According to HSE06, MnCoBi2O6 [C2/c] has a Λ50 at 300 K (phonon BTE, HSE06) of 16.5 nm and a Γ_4ph/Γ_total of heat-carrying modes (300 K, BTE, HSE06) of 9.9 %.

At the HSE06 level, SnAl2Ga3KP6 [P63mc] shows a Λ50 at 300 K (phonon BTE, HSE06) of 48.2 nm, an isotopically pure mean κL at 300 K (HSE06, BTE) of 12.49 W/mK and a Γ_4ph/Γ_total of heat-carrying modes (300 K, BTE, HSE06) of 12.4 %.

At the HSE06 level, Cu2LaO4 [C2/c] shows a Λ50 at 300 K (phonon BTE, HSE06) of 72.0 nm and a Γ_4ph/Γ_total of heat-carrying modes (300 K, BTE, HSE06) of 2.6 %.

According to HSE06, FePt2SbO8 [Imm2] has a Λ50 at 300 K (phonon BTE, HSE06) of 100.4 nm and a Γ_4ph/Γ_total of heat-carrying modes (300 K, BTE, HSE06) of 4.9 %.

At the HSE06 level, AlV3O6F2 [C2/m] shows a Λ50 at 300 K (phonon BTE, HSE06) of 63.1 nm and a Γ_4ph/Γ_total of heat-carrying modes (300 K, BTE, HSE06) of 3.3 %.

According to HSE06, ZnCu5O8 [I-4m2] has a Λ50 at 300 K (phonon BTE, HSE06) of 61.3 nm, a Γ_4ph/Γ_total of heat-carrying modes (300 K, BTE, HSE06) of 6.3 % and a ΔκL/κL from natural to isotopically pure composition (HSE06, 300 K) of 1.4 %.

At the HSE06 level, Al6Ni5O14 [P-1] shows a Λ50 at 300 K (phonon BTE, HSE06) of 111.8 nm and a Γ_4ph/Γ_total of heat-carrying modes (300 K, BTE, HSE06) of 5.0 %.